amorphous SiO₂ bearing F, in a rearranged configuration, one impact of a neutral 25 eV Kr atom, normal incidence, impact line 0.56 Å from a F atom 1.4 Å below the top and 0.92 Å from a Si atom 2.3 Å below the top, slab at 0 K; r2SCAN molecular dynamics (remark: the slab is thin for this impact; one trajectory, not a mean; a learned potential made the glass); Kr projectile depth at deepest penetration (from the topmost host atom, positive downward): 2.38 angstrom